According to PET-OMAD-S (machine-learned potential), orthorhombic ZrVRe [Imma] has a bulk modulus of 180 GPa.

According to PET-OMat-S+D3(BJ) (machine-learned potential), triclinic In$_{7}$As$_{3}$PSb$_{3}$ [P1] has a bulk modulus of 49 GPa.

At the r2SCAN+D3(BJ) level, cubic Li$_{3}$In [Fm-3m] shows a bulk modulus of 27 GPa.

According to EAM (force field), orthorhombic FeCoPtNi [Pmmm] has a bulk modulus of 186 GPa.